Computed values

formula; symmetry; case; method; remark; result
K2TiBr4I2; C2/m; at 6 GPa; MVS; -; calculated band gap 1.37 eV
FeCrTa2; Pm-3m; -; MACE-MPA-0 (machine-learned potential); -; volume 14.5 Å³ per atom
PtCdBa; P4/nmm; -; SOGGA; -; "shear modulus (Hill average) 18.83 GPa; Young's modulus (Hill average) 50.27 GPa; elastic constant C11 74.16 GPa; elastic constant C12 31.22 GPa; elastic constant C13 44.11 GPa; elastic constant C33 69.87 GPa"
Mn2Fe4CoNi5; Pmm2; -1% uniaxial strain along [010]; DFT (PBEsol); -; "density of states within about 0.4 eV of the Fermi level 1.144 states/eV per atom; spin polarisation near the Fermi level 10.41 %; largest spin moment on one atom 2.535 μB; energy relative to the unstrained cell 0.764 meV/atom; uniaxial stress, positive in tension -2.438 GPa"
Ga4Al4P5As3; Pmm2; -; DFT (PBEsol); -; energy of formation -0.43 eV per atom
CdFe4Ta; F-43m; -; MACE-MPA-0 (machine-learned potential); -; volume 13.6 Å³ per atom
Mg6Te5Se; C2/m; -3.6% uniaxial strain along [010], other dimensions held; DFT (PBEsol); -; "hole mass (harmonic mean over directions) 0.304 m_e; energy relative to the unstrained cell 10.65 meV/atom; uniaxial stress, positive in tension -3.956 GPa"
ZnPb3STe3; R3m; -; PET-OMat-S (machine-learned potential); -; volume 37.9 Å³ per atom
Al3W2C5; R-3m; -; PET-OMat-S (machine-learned potential); -; lowest optical phonon at the zone centre (negative if imaginary) 67.45 cm⁻¹
SnAl2Fe3; P-3m1; -; PET-OMat-S (machine-learned potential); -; lowest optical phonon at the zone centre (negative if imaginary) 147.3 cm⁻¹
Zn3Cu2Ni3; Immm; -; SOGGA; -; density of states within about 0.2 eV of the Fermi level 0.386 states/eV per atom
Ga2Cu2La; P4/nmm; -; DFT (PBEsol); without LO-TO splitting; top optical phonon 218 cm⁻¹